tetragonal TiAgGe2 (P4/nmm) / r2SCAN / volume: 17 A^3/atom